GaAl2AsSb2 (I-4m2)
functional: DFT (PBEsol)
volume per atom: 27 Å3/atom

WMoCSi (P3m1)
functional: DFT (PBEsol)
volume per atom: 12 Å3/atom

In₂BAsSb₂ (I4̄m2)
functional: PET-OMat-S (machine-learned potential)
volume per atom: 28 Å3/atom

ordered K₁.₂₅Na₀.₇₅O (P4̄3m)
functional: DFT (PBE)
volume per atom: 20 Å3/atom